PtNiSi2 in Pmc2_1, no. 26; PBE; density of electronic states g(E) within roughly 0.4 eV on either side of the Fermi level: 0.262 states/eV per atom
MoWSi2C4 in P3m1, no. 156, superlattice, 2/2 stacking; LDA; density of electronic states g(E) within roughly 0.4 eV on either side of the Fermi level: 0.408 states/eV per atom
V3Mn3SnPb in P-6m2, no. 187, superlattice, 1/1 stacking; PBE; density of electronic states g(E) within roughly 0.4 eV on either side of the Fermi level: 0.848 states/eV per atom; degree of spin polarisation around EF: 20.49 %; maximum local spin moment: 1.290 μB
FeNiB2 in Pmc2_1, no. 26, superlattice, 1/1 stacking; r²SCAN (remark: doubtful: the average over energy may be far from the value at the Fermi level itself, and can even change the other way); density of electronic states g(E) within roughly 0.4 eV on either side of the Fermi level: 0.354 states/eV per atom
ordered Ta0.5Nb0.5C in P-6m2, no. 187; PBE; density of electronic states g(E) within roughly 0.4 eV on either side of the Fermi level: 0.756 states/eV per atom
ordered Ta0.5Nb0.5Ga3 in Cmmm, no. 65, superlattice, 1/1 stacking; PBEsol; density of electronic states g(E) within roughly 0.4 eV on either side of the Fermi level: 0.232 states/eV per atom
VSnSe2S2 in P3m1, 2 + 2 superlattice; PBE+D3(BJ); density of electronic states g(E) within roughly 0.4 eV on either side of the Fermi level: 0.475 states/eV per atom; degree of spin polarisation around EF: 68.86 %; maximum local spin moment: 1.167 μB
IrPt in P-6m2, no. 187, superlattice, 1/1 stacking; PBEsol; density of electronic states g(E) within roughly 0.4 eV on either side of the Fermi level: 1.560 states/eV per atom
InGaPBi in P3m1, no. 156; LAK; density of electronic states g(E) within roughly 0.4 eV on either side of the Fermi level: 0.245 states/eV per atom
FePdNi2 in P4/mmm; LDA; density of electronic states g(E) within roughly 0.4 eV on either side of the Fermi level: 1.033 states/eV per atom; degree of spin polarisation around EF: -61.24 %; maximum local spin moment: 2.907 μB
TaTiRu2Rh2Co2 in Pmmm, no. 47, superlattice, 1/1 stacking; rSCAN; density of electronic states g(E) within roughly 0.4 eV on either side of the Fermi level: 0.950 states/eV per atom
LiSc in P4/mmm, 3 + 3 superlattice; PBEsol; density of electronic states g(E) within roughly 0.4 eV on either side of the Fermi level: 1.231 states/eV per atom